First-principles data

Formula & Space group & System & Method & Remark & Result & measured \\
\hline
SRO & R$\bar{3}$m & - & DFT-r2SCAN & - & density of states within about 0.4 eV of the Fermi level 0.595 states/eV per atom & - \\
PuRu2Si2 & I4/mmm & (100) surface, 4.1 Å film & PET-OMat-S (machine-learned potential) & - & surface energy 2.24 J/m² & - \\
Co$_{3}$Pd$_{2}$ & P3m1 & Fe$_\text{Co}$ (site 6 of 6), Fe doping level: 16.7% & DFT-HSE06 & doubtful: the cell isn't fully relaxed & density of states within about 0.4 eV of the Fermi level 0.366 states/eV per atom; spin polarisation near the Fermi level -37.74 %; net spin moment of the cell 15.39 μB; largest spin moment on one atom 3.441 μB & - \\
ZrAuGa & F$\bar{4}$3m & - & DFT-PBEsol & - & volume 20.1 Å³ per atom & - \\
Hf3Ti2C5 & C2/m & Nb substituting for Ti, 1 in 6 & DFT-r2SCAN & - & lattice constant a 5.558 Å; lattice constant b 16.03 Å; lattice constant c 3.209 Å; mean distance from the doped site to its 6 nearest neighbours 2.262 Å; change in volume per atom 0.467 % & - \\
CaMg$_{5}$Sn$_{6}$ & C2/m & - & DFT-PBEsol & - & volume 23.8 Å³ per atom & - \\
BaNi2Ge & R-3m & - & DFT-HSE06 & - & calculated band gap 0.00 eV & - \\
niobium disulphide & R3m & - & HISS & - & calculated band gap 0.00 eV & NbS2 (phase not stated): band gap 0 eV (a metal, no gap) \\
NiTaO4 & I41md & (110) surface, 4.6 Å film & DFT-HSE06 & - & calculated band gap 2.70 eV & - \\
HfTaSSe$_{3}$ & P3m1 & neutral Ta$_\text{i}$, 24-atom simulation cell, with respect to the elemental phases & DFT (LDA) & doubtful: it includes the strain energy of another functional's geometry & formation energy -0.26 eV & - \\
ZrCuGeAs (1 0 0) surface & P4/nmm & 7.4 Å thick film & r2SCAN+SOC & - & work function 4.61 eV & - \\
MoNi$_{2}$Si$_{2}$ & P4/mbm & neutral V$_\text{Si}$, 30-atom simulation cell, with respect to the elemental phases & MACE-MPA-0 (machine-learned potential) & - & formation energy 1.45 eV & - \\